Calculated properties

InP$_{0.125}$As$_{0.875}$/GaSb interface, pseudomorphic on GaSb(001)
functional: HSE06+SOC
conduction band discontinuity ΔE$_c$ (positive if higher in GaSb): 0.823 eV
valence band discontinuity ΔE$_v$ (positive if higher in InP0.125As0.875): -0.578 eV
calculated bandgap of InP0.125As0.875: 0.344 eV
calculated bandgap of GaSb: 0.589 eV

Imm2 SrSi6N8(010) on Pna21 ZnSiN2(010)
functional: r2SCAN+rVV10 with HSE06 band edges
valence band discontinuity ΔE$_v$ (positive if higher in SrSi$_6$N$_8$): 0.582 eV
conduction band discontinuity ΔE$_c$ (positive if higher in SrSi$_6$N$_8$): 0.144 eV

P21/m V2O5(001) on I4/mmm Rb2HgO2(101)
functional: r2SCAN+rVV10 with HSE06 band edges
valence band discontinuity ΔE$_v$ (positive if higher in V$_2$O$_5$): -1.78 eV
conduction band discontinuity ΔE$_c$ (positive if higher in V$_2$O$_5$): -2.34 eV

bcc Cs(110)/cubic GaN(110) stack
functional: r2SCAN+rVV10
shortest interatomic distance across the interface: 3.12 Å
interface dipole: -1.64 eV

β′-TaRu(101)/orthorhombic PtO$_2$(100) interface
functional: r2SCAN+rVV10 with HSE06 band edges
remark: this method failed a lab check: a barrier's change between two metals on one substrate
electron barrier height: 0.886 eV
hole barrier height: 1.23 eV

cubic ZnSe(110)/orthorhombic Sb$_2$Se$_3$(100) heterointerface
functional: r2SCAN+rVV10 with HSE06 band edges
valence band discontinuity ΔE$_v$ (positive if higher in ZnSe): 0.125 eV
conduction band discontinuity ΔE$_c$ (positive if higher in ZnSe): 1.13 eV

tetragonal BaS$_3$(100)/monoclinic TaON(11$\bar{1}$) stack
functional: r2SCAN+rVV10
work of separation per unit area: 0.771 J m⁻²
shortest interatomic distance across the interface: 2.51 Å
interface dipole: -0.259 eV

Y$_5$Pb$_3$ (space group No. 193)
functional: r2SCAN
remark: the magnetic order is undecided
maximum local magnetic moment: 0.05 μB
saturation magnetization: 0.02 T
modulus of the electron spin polarization P(E$_F$): 2 %
lowest energy among non-FM spin configurations, referenced to FM: 0.0 meV per magnetic atom

W on SiGe(001)
functional: r2SCAN
specific interface energy γ$_i$: 1.76 J m⁻²

P-3m1 HfSe2(0001) on F-43m BAs(110)
functional: r2SCAN+rVV10 with HSE06 band edges
valence band discontinuity ΔE$_v$ (positive if higher in HfSe$_2$): -0.573 eV
conduction band discontinuity ΔE$_c$ (positive if higher in HfSe$_2$): -1.33 eV

tetragonal GeO$_2$(110)/rhombohedral B$_6$As(10$\bar{1}$1) stack
functional: r2SCAN+rVV10
work of separation per unit area: 1.78 J m⁻²
shortest interatomic distance across the interface: 1.43 Å
interface dipole: 0.676 eV

TcCoIn (space group No. 107)
functional: r2SCAN
ΔH$_f$: 0.2 eV/atom

fluorite CaF$_2$(111)/rhombohedral NaTmS$_2$(0001) heterointerface
functional: r2SCAN+rVV10 with HSE06 band edges
remark: 4f levels left out
valence band discontinuity ΔE$_v$ (positive if higher in CaF$_2$): -5.00 eV
conduction band discontinuity ΔE$_c$ (positive if higher in CaF$_2$): 1.33 eV

rhombohedral RbHoSe$_2$(10$\bar{1}$4)/tetragonal CuBSe$_2$(101) heterointerface
functional: r2SCAN+rVV10 with HSE06 band edges
remark: 4f levels left out
valence band discontinuity ΔE$_v$ (positive if higher in RbHoSe$_2$): -0.877 eV
conduction band discontinuity ΔE$_c$ (positive if higher in RbHoSe$_2$): -0.658 eV

Hf3Si2 (space group P4/mbm)
functional: r2SCAN
G-modulus: 105 GPa
elastic modulus: 255 GPa

trigonal Ta$_2$C(01$\bar{1}$1)/fcc Ag(110) stack, fit 3
functional: r2SCAN+rVV10
work of separation per unit area: 2.30 J m⁻²
shortest interatomic distance across the interface: 2.29 Å
work function difference (Ta$_2$C minus Ag): 0.292 eV

P21/c HfO2(10-1) on P-31m CaSb2O6(10-11)
functional: r2SCAN+rVV10
work of separation per unit area: 1.78 J m⁻²
shortest interatomic distance across the interface: 1.93 Å
interface dipole: 0.346 eV

tetragonal Sn(100)/tetragonal Nb$_5$Te$_4$(110) stack
functional: r2SCAN+rVV10
work of separation per unit area: 0.744 J m⁻²
shortest interatomic distance across the interface: 2.96 Å
work function difference (Sn minus Nb$_5$Te$_4$): -0.0700 eV

amorphous Sc1O0.91N0.39 on GaN
functional: dielectric-dependent PBE0
remark: a learned potential made the glass
calculated energy gap of the insulator: 3.97 eV

bcc Na(100)/cubic RbI(100) stack
functional: r2SCAN+rVV10
remark: this method failed a lab check: work of separation
work of separation per unit area: 0.141 J m⁻²

tetragonal SnO$_2$(100)/cubic GaAs(110) heterointerface
functional: r2SCAN+rVV10 with HSE06 band edges
valence band discontinuity ΔE$_v$ (positive if higher in SnO$_2$): -3.18 eV
conduction band discontinuity ΔE$_c$ (positive if higher in SnO$_2$): -1.64 eV

orthorhombic GeSe(001)/orthorhombic ZnGeN$_2$(010) stack
functional: r2SCAN+rVV10
work of separation per unit area: 0.685 J m⁻²
shortest interatomic distance across the interface: 1.96 Å
interface dipole: -0.281 eV

Zn0.5Cd0.5Se/Zn0.6875Cd0.3125Se on InP(001)
functional: HSE06+SOC
conduction band discontinuity ΔE$_c$ (positive if higher in Zn$_{0.6875}$Cd$_{0.3125}$Se): 0.134 eV
valence band discontinuity ΔE$_v$ (positive if higher in Zn$_{0.5}$Cd$_{0.5}$Se): -0.0628 eV
calculated bandgap of Zn$_{0.5}$Cd$_{0.5}$Se: 1.75 eV
calculated bandgap of Zn$_{0.6875}$Cd$_{0.3125}$Se: 1.82 eV

orthorhombic Cu$_2$SnTe$_3$(010)/TiSi$_2$(010) (Fddd) stack
functional: r2SCAN+rVV10
work of separation per unit area: 1.54 J m⁻²
shortest interatomic distance across the interface: 2.25 Å
work function difference (Cu$_2$SnTe$_3$ minus TiSi$_2$): 0.0616 eV